First-principles data

1. Eu$_2$CN$_2$Cl$_2$ (C2/m, no. 12): r2SCAN magnetization M 2.00 μB/atom
2. CoPt$_4$Cu$_5$ (P-1, no. 2): PBEsol magnetization M 0.26 μB/atom
3. Na$_2$SrCoO$_4$ (I-4, no. 82): PBEsol magnetization M 0.38 μB/atom
4. La$_3$Co$_3$Sb (P6$_3$/m, no. 176), (0001)-oriented surface, 8.5 Å film: PBEsol magnetization M 0.00 μB/atom